First-principles data

Compound & Space group & Case & Method & Result \\
\hline
Li3LaAt6 & C2/m & - & r2SCAN+rVV10 & calculated VBM–CBM gap 3.11 eV \\
Lu3Sc4MgIr8 & P4/mmm & - & DFT (r2SCAN) & electrical resistivity at 300 K 2.8 μΩ cm \\
TcGe & P2₁3 & - & DFT (r2SCAN) & ΔH_f -0.16 eV/atom \\
BaMn₂VO₄(AsO₄) & Ibca & - & r2SCAN+U & magnetic moment 0.00 Bohr magnetons per atom \\
tetragonal lanthanum orthovanadate & I4₁/amd & - & r2SCAN+U & G-modulus 35 GPa; Young's modulus E 95 GPa \\
delafossite LuAgO₂ & - & temperature: 300 & Boltzmann equation in r2SCAN & r2SCAN BTE lattice thermal conductivity at 300 K, averaged over x, y and z 12.15 W/(m·K); lowest directional κ_L at 300 K (r2SCAN) 11.4 W/(m·K); r2SCAN Boltzmann-transport lattice thermal conductivity anisotropy (highest/lowest direction) at 300 K 1.18; mean phonon Γ/ω at 300 K (r2SCAN BTE) 2.29 %; Wigner coherence term as a fraction of the total lattice thermal conductivity at 300 K (r2SCAN, Boltzmann transport) 0.86 % \\
LuBO₃ (lutetium orthoborate) & Cmcm & (1 0 0) surface & DFT (r2SCAN) & surface energy 0.83 J/m^2 \\
CdI2-type hafnium disulphide & - & carriers: electrons & PBEsol, with HSE06's band energies & μ_e ∥ c in a uniaxial crystal 14 cm2/V·s; electron weighted mobility μ_w (mobility × DOS mass^(3/2)) 110 cm2/V·s; momentum relaxation time τ_m of electrons 14 fs; absolute value of the Seebeck coefficient S at n = 10¹⁸ cm⁻³ (n-type, same model) 540 μV/K; electron density-of-states effective mass (HSE06) 2.05 m_0 \\
ZnScSe & P4/nmm & - & DFT (r2SCAN) & minimum plasma energy over polarizations 4.28 eV; middle principal plasma frequency normalised by the highest 1; solar absorptivity of a planar surface 44 %; visible light transmittance of a film 10 nm thick 55 %; plasmonic figure of merit −ε′/ε″ at 633 nm 0.16; reflectance R at λ = 633 nm 39 % \\
Cs₂SmReN₄ & Pmn2₁ & - & DFT (r2SCAN) & ΔH_f -0.81 eV/atom \\
HgIn₂O₄ & Fd-3m & carriers: holes & HSE06 with spin-orbit coupling where it matters, at 300 K & hole density-of-states effective mass (HSE06) 11.60 m_0 \\
CuIn₃Se₅ & P1 & - & perturbation theory (r2SCAN) & optical dielectric constant (AMSET input) 8.6 \\